DFT results

crystal & space group & system & method & remark & result \\
\hline
WFeSi & Ama2 & - & DFT-r2SCAN & - & shear modulus μ 154 GPa; Young modulus 390 GPa \\
Ca$_{2}$VO$_{4}$ & Pbam & - & DFT-HSE06 & - & cell volume per atom 11.8 Å³ per atom \\
Sc$_{4}$Ti$_{9}$C$_{11}$ & C2/m & - & DFT-r2SCAN & - & bulk modulus K 181 GPa \\
FeCoSi$_{2}$ & P2$_{1}$ & (021)-oriented surface & DFT-r2SCAN & - & specific surface energy 2.23 J m-2 \\
BePdSe$_{2}$ & P4$_{2}$/mmc & (001)-oriented surface & DFT-r2SCAN & may be polar & specific surface energy 1.51 J m-2 \\
MoRuSi & Pnma & - & DFT-r2SCAN & - & shear modulus μ 85 GPa; Young modulus 230 GPa \\
Hf$_{4}$Ir$_{2}$Pd$_{2}$Sn$_{2}$SbAs & C2 & (010)-oriented surface & DFT-r2SCAN & may be polar & specific surface energy 1.86 J m-2 \\
Sr$_{2}$Bi$_{2}$O$_{2}$S$_{3}$ & C2/m & - & DFT-r2SCAN & - & E$_{form}$ -1.72 eV/atom \\